Computed values

gaseous ReBr (name: rhenium monobromide) was studied in ωB97M-V without VV10//ωB97X-D3(BJ) (remark: a ground state's spin is unsure), where its dipole moment equals 2.21 D.
Within ωB97M-V without VV10//ωB97X-D3(BJ), gaseous AlCl3(SMe2) (name: trichloro(dimethyl sulfide)aluminium) is found to have a dipole moment of 6.16 D.
Within ωB97M-V without VV10//ωB97X-D3(BJ), gaseous YCl3 (name: yttrium trichloride) is found to have a dipole moment of 0.01 D.
gaseous AsH2Et (name: ethylarsine) was studied in ωB97M-V without VV10//ωB97X-D3(BJ), where its dipole moment equals 0.99 D.
Within PBE0-D3(BJ), gaseous TaCl5(NMe3) is found to have a dipole moment of 4.99 D, an energy of the highest-lying occupied molecular orbital of -8.42 eV, a computed HOMO–LUMO gap of 5.27 eV, a zero point energy of 344.6 kJ/mol, a standard entropy S° at 298 K of 519 J/(mol K) and a calculated harmonic wavenumber of the strongest IR absorption band of 355 cm⁻¹.
gaseous Ti(OMe)4(SMe2) was studied in PBE0-D3(BJ), where its dipole moment equals 0.97 D, its energy of the highest-lying occupied molecular orbital equals -6.66 eV, its computed HOMO–LUMO gap equals 6.00 eV, its zero point energy equals 640.5 kJ/mol, its standard entropy S° at 298 K equals 635 J/(mol K) and its calculated harmonic wavenumber of the strongest IR absorption band equals 1147 cm⁻¹.
Within PBE0-D3(BJ), gaseous RuI3 is found to have a dipole moment of 0.17 D, an energy of the highest-lying occupied molecular orbital of -7.24 eV, a computed HOMO–LUMO gap of 2.67 eV, a zero point energy of 5.0 kJ/mol, a standard entropy S° at 298 K of 402 J/(mol K) and a calculated harmonic wavenumber of the strongest IR absorption band of 276 cm⁻¹.
Within ωB97X-D3(BJ), gaseous Rh(C2H4)2(CH3) is found to have a dipole moment of 0.88 D.
Within PBE0-D3(BJ), gaseous Hf(NHtBu)(OMe)3 is found to have a dipole moment of 0.12 D, an energy of the highest-lying occupied molecular orbital of -6.25 eV, a computed HOMO–LUMO gap of 5.95 eV, a zero point energy of 685.3 kJ/mol, a standard entropy S° at 298 K of 616 J/(mol K) and a calculated harmonic wavenumber of the strongest IR absorption band of 1225 cm⁻¹.
Within ωB97M-V without VV10//ωB97X-D3(BJ), gaseous CH2FCH2F (name: 1,2-difluoroethane) is found to have a dipole moment of 2.73 D and an isotropic static electronic polarizability of 4.42 Å3.
gaseous HfCl(OH)3 was studied in PBE0-D3(BJ), where its dipole moment equals 3.56 D, its energy of the highest-lying occupied molecular orbital equals -8.70 eV, its computed HOMO–LUMO gap equals 8.06 eV, its zero point energy equals 100.2 kJ/mol, its standard entropy S° at 298 K equals 401 J/(mol K) and its calculated harmonic wavenumber of the strongest IR absorption band equals 4018 cm⁻¹.
Within ωB97M-V without VV10//ωB97X-D3(BJ), gaseous VOF3 (name: trifluorooxovanadium) is found to have a dipole moment of 0.18 D.
gaseous [ZnHCl]2 was studied in PBE0-D3(BJ), where its dipole moment equals 0.01 D, its energy of the highest-lying occupied molecular orbital equals -8.43 eV, its computed HOMO–LUMO gap equals 7.72 eV, its zero point energy equals 40.6 kJ/mol, its standard entropy S° at 298 K equals 358 J/(mol K) and its calculated harmonic wavenumber of the strongest IR absorption band equals 1972 cm⁻¹.
Within scalar-relativistic r2SCAN, the isolated neutral Mn–Ni diatomic system (lowest-energy state found, μ > 0 for Ni(δ+) polarity) is found to have a dipole at 2 Å internuclear separation of -0.88 D.
gaseous TiCl3(NC4H8) (NC4H8: pyrrolidino) was studied in PBE0-D3(BJ), where its dipole moment equals 4.66 D, its energy of the highest-lying occupied molecular orbital equals -7.41 eV, its computed HOMO–LUMO gap equals 4.67 eV, its zero point energy equals 324.4 kJ/mol, its standard entropy S° at 298 K equals 459 J/(mol K) and its calculated harmonic wavenumber of the strongest IR absorption band equals 481 cm⁻¹.
the isolated neutral Cr–Cs diatomic system (lowest-energy state found, μ > 0 for Cs(δ+) polarity) was studied in scalar-relativistic r2SCAN, where its dipole at 0.7 Å internuclear separation equals -0.87 D, its dipole at 0.8 Å internuclear separation equals 1.14 D, its dipole at 0.9 Å internuclear separation equals 1.49 D, its dipole at 1 Å internuclear separation equals 1.32 D, its dipole at 1.1 Å internuclear separation equals 1.50 D and its dipole at 1.2 Å internuclear separation equals 0.29 D.
Within PBE0-D3(BJ), gaseous ReBr6 (remark: spin-orbit coupling is treated only roughly) is found to have a dipole moment of 0.00 D, an energy of the highest-lying occupied molecular orbital of -7.90 eV, a computed HOMO–LUMO gap of 1.95 eV, a zero point energy of 13.2 kJ/mol, a standard entropy S° at 298 K of 489 J/(mol K) and a calculated harmonic wavenumber of the strongest IR absorption band of 247 cm⁻¹.
the isolated neutral Cl–Pd diatomic system (lowest-energy state found, μ > 0 for Pd(δ+) polarity) was studied in scalar-relativistic r2SCAN, where its dipole at 2 Å internuclear separation equals 3.71 D.
Within scalar-relativistic r2SCAN, an isolated pair of neutral Zn and Pd atoms (lowest electronic state found, positive if the Pd end is positive) is found to have a dipole at 2.2 Å internuclear separation of 0.32 D.
the isolated neutral K–Sb diatomic system (lowest-energy state found, μ > 0 for Sb(δ+) polarity) was studied in scalar-relativistic r2SCAN, where its dipole at 0.6 Å internuclear separation equals -3.24 D, its dipole at 0.7 Å internuclear separation equals -1.58 D, its dipole at 0.8 Å internuclear separation equals -0.83 D, its dipole at 0.9 Å internuclear separation equals -2.96 D, its dipole at 1 Å internuclear separation equals -5.42 D and its dipole at 1.1 Å internuclear separation equals -5.99 D.
an isolated pair of neutral Cr and Ag atoms (lowest electronic state found, positive if the Ag end is positive) was studied in scalar-relativistic r2SCAN, where its dipole at 1.2 Å internuclear separation equals -0.80 D, its dipole at 1.3 Å internuclear separation equals -0.65 D, its dipole at 1.4 Å internuclear separation equals -0.90 D, its dipole at 1.5 Å internuclear separation equals -1.19 D, its dipole at 1.6 Å internuclear separation equals -1.44 D and its dipole at 1.8 Å internuclear separation equals -1.57 D.
Within PBE0-D3(BJ), gaseous Ti(GeH3)Cl3 is found to have a dipole moment of 0.11 D, an energy of the highest-lying occupied molecular orbital of -7.88 eV, a computed HOMO–LUMO gap of 4.57 eV, a zero point energy of 71.1 kJ/mol, a standard entropy S° at 298 K of 404 J/(mol K) and a calculated harmonic wavenumber of the strongest IR absorption band of 750 cm⁻¹.
Within PBE0-D3(BJ), gaseous [AlMe2(SH)]2 is found to have a dipole moment of 1.45 D, an energy of the highest-lying occupied molecular orbital of -7.73 eV, a computed HOMO–LUMO gap of 7.09 eV, a zero point energy of 431.0 kJ/mol, a standard entropy S° at 298 K of 516 J/(mol K) and a calculated harmonic wavenumber of the strongest IR absorption band of 716 cm⁻¹.
Within ωB97M-V without VV10//ωB97X-D3(BJ), gaseous Li(O2CH) (name: (formato)lithium) is found to have a dipole moment of 3.88 D.